First-principles data

At the r2SCAN+rVV10 level, AgCuBr2 (P-42m) shows a volumetric mass density of 5.79 g cm⁻³, an E_compound − E_competing phases of 74 meV/atom and a cohesive energy Ec of 2.89 eV/atom.

At the DFT-r2SCAN level, U2BeN (Cmcm) shows a volumetric mass density of 12.73 g cm⁻³, an E_compound − E_competing phases of 291 meV/atom, a cohesive energy Ec of 5.38 eV/atom and a DOS at the Fermi level of 0.94 per eV per atom.

At the DFT-r2SCAN level, FeSbAs (P2/m) shows a volumetric mass density of 7.48 g cm⁻³, an E_compound − E_competing phases of 133 meV/atom, a cohesive energy Ec of 3.30 eV/atom and a DOS at the Fermi level of 0.30 per eV per atom.

According to r2SCAN+rVV10, ilmenite NaSbO3 has a volumetric mass density of 5.01 g cm⁻³, an E_compound − E_competing phases of -75 meV/atom and a cohesive energy Ec of 4.33 eV/atom. Measurements on it find a density of 4.8 g/cm³ (powder, commercial grade, about 95% pure).

According to DFT-r2SCAN, Na2Li2Sn3S8 (P-4) has a volumetric mass density of 2.99 g cm⁻³, an E_compound − E_competing phases of 38 meV/atom and a cohesive energy Ec of 3.48 eV/atom.

At the r2SCAN+rVV10 level, CsCd2Se3 (P1) shows a volumetric mass density of 5.00 g cm⁻³, an E_compound − E_competing phases of 67 meV/atom and a cohesive energy Ec of 2.77 eV/atom.

At the DFT-r2SCAN level, Cu2(PO4)F (C2/c) shows a volumetric mass density of 4.65 g cm⁻³, an E_compound − E_competing phases of -8 meV/atom and a cohesive energy Ec of 4.63 eV/atom.

According to r2SCAN+U, MgMoF6 (R-3) has a volumetric mass density of 3.66 g cm⁻³ and an E_compound − E_competing phases of -35 meV/atom.

At the r2SCAN+rVV10 level, CsCrSe2 (R-3m) shows a volumetric mass density of 5.50 g cm⁻³, an E_compound − E_competing phases of -18 meV/atom and a cohesive energy Ec of 3.58 eV/atom.

At the DFT-r2SCAN level, ScAl3C2O2 (P3m1) shows a volumetric mass density of 3.27 g cm⁻³, an E_compound − E_competing phases of 110 meV/atom and a cohesive energy Ec of 6.09 eV/atom.

At the DFT-r2SCAN level, monoclinic K2ReCl6 shows a volumetric mass density of 3.25 g cm⁻³, an E_compound − E_competing phases of -122 meV/atom and a cohesive energy Ec of 3.47 eV/atom. Measurements on K2ReCl6 (J1_1 type, Fm-3m) find a density of 3.32 g/cm³ (X-ray density).

At the DFT-r2SCAN level, Sr2InOsO6 (P21/c) shows a volumetric mass density of 7.29 g cm⁻³, an E_compound − E_competing phases of -38 meV/atom and a cohesive energy Ec of 5.35 eV/atom.